When AlSiO3 (P-31m, No. 162) is calculated with r²SCAN, the electric field gradient Vzz at O is 7.33 ×10²¹ V/m², the EFG asymmetry parameter η at the O site is 0.72, the magnitude of the O quadrupole coupling constant is 4.54 MHz and the highest-frequency O NQR line is 1.26 MHz. When NaLa(SO4)2·H2O (P3121, No. 152) is calculated with r²SCAN, the electric field gradient Vzz at S is 0.23 ×10²¹ V/m², the EFG asymmetry parameter η at the S site is 0.83, the magnitude of the S quadrupole coupling constant is 0.382 MHz and the highest-frequency S NQR line is 0.212 MHz. We ran r2SCAN+rVV10 on C8H18N3OP (P-1) and found that its electric field gradient Vzz at P is -2.30 ×10²¹ V/m², its EFG asymmetry parameter η at the P site is 0.52, its electric field gradient Vzz at O is 7.93 ×10²¹ V/m², its EFG asymmetry parameter η at the O site is 0.31, its magnitude of the O quadrupole coupling constant is 4.91 MHz and its highest-frequency O NQR line is 1.45 MHz. When HAs2PO6 (P21/c, No. 14) is calculated with r2SCAN+rVV10, the electric field gradient Vzz at H is 3.25 ×10²¹ V/m², the EFG asymmetry parameter η at the H site is 0.10, the magnitude of the H quadrupole coupling constant is 0.224 MHz, the highest-frequency H NQR line is 0.174 MHz, the electric field gradient Vzz at P is -2.59 ×10²¹ V/m² and the EFG asymmetry parameter η at the P site is 0.52. We ran r²SCAN on Nb3VB7 (Cmcm) and found that its electric field gradient Vzz at V is 3.77 ×10²¹ V/m², its EFG asymmetry parameter η at the V site is 0.60, its magnitude of the V quadrupole coupling constant is 4.74 MHz and its highest-frequency V NQR line is 0.977 MHz. We ran r²SCAN on Cu5Au5In2 (C2/m, No. 12) and found that its electric field gradient Vzz at In is 3.84 ×10²¹ V/m², its EFG asymmetry parameter η at the In site is 0.35, its magnitude of the In quadrupole coupling constant is 71.7 MHz and its highest-frequency In NQR line is 11.8 MHz. When CoAl2Br8 (C2/m) is calculated with r2SCAN+U+rVV10, the electric field gradient Vzz at Co is -8.40 ×10²¹ V/m², the EFG asymmetry parameter η at the Co site is 0.94, the magnitude of the Co quadrupole coupling constant is 85.3 MHz, the highest-frequency Co NQR line is 16.6 MHz, the electric field gradient Vzz at Al is -1.42 ×10²¹ V/m² and the EFG asymmetry parameter η at the Al site is 0.59. We ran r2SCAN+rVV10 on CsAg2Sc3Se6 (C2/m) and found that its electric field gradient Vzz at Cs is -8.36 ×10²¹ V/m², its EFG asymmetry parameter η at the Cs site is 0.91, its magnitude of the Cs quadrupole coupling constant is 0.693 MHz, its highest-frequency Cs NQR line is 0.135 MHz, its electric field gradient Vzz at Ag is -7.96 ×10²¹ V/m² and its EFG asymmetry parameter η at the Ag site is 0.28. When RbCuBr3 (I4/mmm, No. 139) is calculated with r2SCAN+U+rVV10, the electric field gradient Vzz at Rb is 0.33 ×10²¹ V/m², the EFG asymmetry parameter η at the Rb site is 0.00, the magnitude of the Rb quadrupole coupling constant is 1.06 MHz and the highest-frequency Rb NQR line is 0.529 MHz. We ran r²SCAN on Sr2Ag4In3Sn (P-4m2) and found that its electric field gradient Vzz at Sr is 1.24 ×10²¹ V/m², its EFG asymmetry parameter η at the Sr site is 0.59, its magnitude of the Sr quadrupole coupling constant is 9.14 MHz, its highest-frequency Sr NQR line is 1.48 MHz, its electric field gradient Vzz at Sn is -10.8 ×10²¹ V/m² and its EFG asymmetry parameter η at the Sn site is 0.00. When SrMgCu (Immm, No. 71) is calculated with r²SCAN, the electric field gradient Vzz at Sr is 1.27 ×10²¹ V/m², the EFG asymmetry parameter η at the Sr site is 0.32, the magnitude of the Sr quadrupole coupling constant is 9.39 MHz, the highest-frequency Sr NQR line is 1.55 MHz, the electric field gradient Vzz at Mg is 0.66 ×10²¹ V/m² and the EFG asymmetry parameter η at the Mg site is 0.18. When Rh5SnAs (P4/mmm, No. 123) is calculated with r²SCAN, the electric field gradient Vzz at Sn is -3.28 ×10²¹ V/m², the EFG asymmetry parameter η at the Sn site is 0.00, the electric field gradient Vzz at As is 5.07 ×10²¹ V/m², the EFG asymmetry parameter η at the As site is 0.00, the magnitude of the As quadrupole coupling constant is 38.2 MHz and the highest-frequency As NQR line is 19.1 MHz.